Simulation summary

rev-vdW-DF2 run on monoclinic TaWS3Se (space group Pm) finished: density of states within about 0.2 eV of the Fermi energy = 0.387 states/eV per atom